Crystal & Symmetry & Case & Functional & Result \\
\hline
Ni$_{2}$MgSn & Fm$\bar{3}$m & - & SevenNet-0 (machine-learned potential) & ΔE$_{f}$ -0.3 eV atom⁻¹ \\
Hg3Zn2SeTe4 & R3m & (11-20) surface, 4.4 Å film & DFT-PBEsol & VBM depth below vacuum 5.2 eV \\
(11$\bar{2}$0) RbO$_{3}$Br surface & R3m & 12.3 Å film & PBE0@PBE & calculated direct gap E$_{g}$,dir 6.442 eV \\
Na$_{2}$LiSbO$_{4}$ & P$\bar{6}$m2 & In substituting for Li ($\mathrm{In_{Li}}$), under -1% of biaxial strain in the (0001) plane (on the ordered crystal's own axes), 1 in 4 & PET-OMAD-S (machine-learned potential) & ΔE$_{sub}$ -0.8 eV \\